Simulation summary

compound  theory  computed band gap of WTeS [eV]  computed band gap of MoSeTe [eV]
vertical MoSeTe/WTeS heterostructure of monolayers  HSE06 with r2SCAN's spin-orbit shift  1.65  1.59